First-principles data

crystal & space group & functional & colour CIELAB (L*) & colour CIELAB (a*) & colour CIELAB (b*) & colour CIELAB (C*) \\
\hline
orthorhombic ErPdAl & Pnma & r2SCAN meta-GGA & 81 & -1 & 3 & 3 \\
La3NiPt2Zn3 & P-62m & r2SCAN meta-GGA & 77 & 1 & 4 & 4 \\
cubic Ru9Zn7Sb8 & Fm-3m & r2SCAN meta-GGA & 72 & -3 & -2 & 3 \\
monoclinic Ba2Pt2Sn & C2/c & r2SCAN meta-GGA & 77 & -4 & 10 & 11 \\